Simulation summary

crystal & space group & system & theory & remark & result \\
\hline
YFeIrSi2 & I-4m2 & (100) surface, 8.0 Å film & r2SCAN meta-GGA & - & surface formation energy 2.09 J/m² \\
WTiSi2C4 & P3m1, No. 156 & - & LAK & - & density of electronic states g(E) within roughly 0.4 eV on either side of the Fermi level 0.266 states/eV per atom \\
Sc2Cu2Bi & P4/mbm, No. 127 & - & HSE06 hybrid DFT & doubtful: it includes the strain energy of another functional's geometry & formation energy per atom -0.42 eV per atom \\
V2CoPd & P4/mmm, No. 123 & Cd atom occupying a Pd lattice site, substituted fraction x = 1/8 & GGA-PBEsol & - & energy of substitution 1.20 eV \\
cubic perovskite SrFeO3 & Pm-3m & Zr substituting for Sr, 12.5% Zr & HSE06 hybrid DFT & - & total spin moment m_s of the cell 33.98 Bohr magnetons; largest single-site spin moment (m_max) 3.904 Bohr magnetons \\
Hg2Zn3SeTe4 & R3m, No. 160 & (11-20) surface plane, film 6.5 angstroms in thickness & HSE06 hybrid DFT & - & mean distance to the closest neighbouring atom 2.595 angstrom; extent of the slab's atomic coordinates along the surface normal 5.079 angstrom; shortest interatomic distance 2.397 angstrom \\
Au2AgSn4 & R-3m & (10-11) surface, 3.9 Å film & DFT-LDA & - & E_vac − E_F 4.53 eV \\
NiCuIn4 & - & (101)-oriented film, approximately 7 Å thick, {111} in cubic notation, with gold replacing the outermost indium & optPBE-vdW & - & density of electronic states g(E) within roughly 0.2 eV on either side of the Fermi level 0.434 states/eV per atom \\
CuCd2AlSe4 & I-4, No. 82 & - & MACE-MPA-0 (machine-learned potential) & - & formation energy per atom -0.63 eV per atom \\
NiAs-type titanium monoselenide & P63/mmc, No. 194 & Cu atom occupying a Ti lattice site, substituted fraction x = 1/18 & r2SCAN+rVV10 & - & energy of substitution 1.98 eV \\
ScNb2Si2 & P4/mbm & (100) surface, 13.7 Å film & SevenNet-l3i5 (machine-learned potential) & - & surface formation energy 1.98 J/m² \\
TiW2NbO8 & Cmm2, No. 35 & (010) surface plane, film 10.3 angstroms in thickness & HSE06 hybrid DFT & doubtful: it includes the strain energy of another functional's geometry & surface formation energy 1.31 J/m² \\